| crystal | case | theory | remark | ¹⁷O QCC (C_Q) [MHz] |
|---|---|---|---|---|
| low-density amorphous structure of InGaZnO4 at 4.75 grams per cubic centimetre | O atom (bonded to 2 In, 1 Ga and 1 Zn; 3.72 Å from the defect) at interstitial H (charge +1; as a hydroxyl; nearest metals Zn at 2.4 Å, Ga at 2.5 Å, Ga at 2.6 Å, In at 2.8 Å and In at 3.0 Å) | HSE06 on r2SCAN geometries | such values missed their lab check; a learned potential made the glass; includes a lasting rearrangement of the glass | -3.22 |